Computed values

BiCaI (C2/m) by r2SCAN+rVV10 -> magnetic moment 0.00 μB/atom
HgAg$_{4}$Pt$_{4}$ (I4/mmm) by isotropic Eliashberg theory in PBEsol -> isotropic Migdal–Eliashberg critical temperature 0.0 K
bismuth iodide (R-3c) by r2SCAN+rVV10 -> electron Fröhlich coupling constant α 2.10, large electron polaron binding energy 31.9 meV, Fröhlich hole–LO-phonon coupling constant α 1.88, Fröhlich polaron binding energy for holes 28.4 meV, mean longitudinal optical phonon energy ħω_LO 15 meV, static dielectric constant used in the polaron calculation 65.3
PbBa$_{2}$NaH (P4/mmm) by r2SCAN -> density 5.38 g/cm^3, signed distance to the hull of all other phases (positive above) 27 meV atom⁻¹, cohesion energy 2.62 eV/atom, density of states at the Fermi level 0.28 per eV per atom
Ga$_{3}$SrGe (I4mm) by r2SCAN -> density 5.71 g/cm^3, signed distance to the hull of all other phases (positive above) 44 meV atom⁻¹, cohesion energy 3.25 eV/atom, density of states at the Fermi level 0.23 per eV per atom
VNbO$_{5}$ (Cc) by r2SCAN, of the electrons alone, at long wavelengths -> index of refraction (n) 2.182, n$_{max}$ − n$_{min}$ 0.186
TeO2 (P212121) by r2SCAN+D4 -> lowest optical phonon frequency at Γ 55 cm^-1, wavenumber of the highest vibrational mode at the Brillouin zone center with TO–LO splitting 820 cm^-1, minimum principal static dielectric constant ε$_{s}$,min 11.59
Au$_{4}$Mg$_{2}$Na (I4/mmm) by r2SCAN -> density 10.62 g/cm^3, signed distance to the hull of all other phases (positive above) 69 meV atom⁻¹, cohesion energy 3.04 eV/atom, density of states at the Fermi level 0.21 per eV per atom
Zn2TiSnO6 (R3) by r2SCAN+rVV10 -> density 6.13 g/cm^3, signed distance to the hull of all other phases (positive above) 37 meV atom⁻¹, cohesion energy 5.09 eV/atom
Hg$_{2}$CuCl$_{2}$ (P-4m2) by optB86b-vdW -> atomic volume 25.3 Å³/atom
Pb$_{2}$Na$_{2}$O$_{3}$ (I2$_{1}$3) by r2SCAN -> electron density-of-states effective mass 1.43 m₀, electron effective mass in the lightest direction 0.39 m₀, electron effective mass in the heaviest direction 0.39 m₀, CB to CB+1 separation ΔE at the CBM k-point 1.00 eV, hole DOS mass 0.22 m₀, effective hole mass m$_{h}$* along the direction of smallest mass 0.23 m₀
Sc$_{4}$B$_{3}$C (R-3m) by r2SCAN -> calculated bandgap energy 0.00 eV
vanadyl arsenate (C2/c) by r2SCAN+rVV10 -> density 3.70 g/cm^3, signed distance to the hull of all other phases (positive above) 36 meV atom⁻¹, cohesion energy 5.05 eV/atom
ScCoSi2 (Cmcm), compare: mixture by RPBE -> RPBE band gap 0.00 eV
Ca2PtTe2Cl4 (P-3m1) by vdW-DF3-opt2 -> atomic volume 27.5 Å³/atom
BiBrF$_{2}$ (P-3m1) by r2SCAN+rVV10 -> atomic volume 21.0 Å³/atom
α-MgCl2 (R-3m) by r2SCAN -> hole effective mass in the heaviest direction 5.47 m₀, energy separation between the highest and second-highest valence bands at the VBM k-point 0.29 eV, minimum CB to CB+1 separation ΔE$_{min}$ around the CBM 1.27 eV, minimum energy spacing between the highest and second-highest valence bands near the band edge 0.20 eV, ⟨m$_{h}$*⟩ parallel to the layers (r²SCAN) 5.47 m₀
LiIrBeAl (F-43m) by phonons alone in r2SCAN, at 300 K -> r2SCAN electron mean free path at room temperature 9.3 nm
Zr$_{5}$Cu$_{3}$Te$_{12}$ (P2/m) by r2SCAN, from the Fermi surface -> mean plasma energy ħω_p 1.31 eV
RbTeO$_{2}$F (P2$_{1}$/m) by r2SCAN -> calculated Kane energy at the minimum direct band gap 0.71 eV
MgThGe (I4/mmm) by r2SCAN -> density 7.60 g/cm^3, signed distance to the hull of all other phases (positive above) -37 meV atom⁻¹, cohesion energy 4.49 eV/atom, density of states at the Fermi level 0.32 per eV per atom
HfSbTe (P4/nmm) by r2SCAN -> magnetic moment 0.00 μB/atom
germanium monotelluride (I4mm) by HSE06 -> calculated bandgap energy 0.65 eV [measured: GeTe (amorphous): optical gap 0.7 eV (amorphous)]
cobalt monogermanide (P-62m) by PBE -> formation energy from the elements -0.22 eV/atom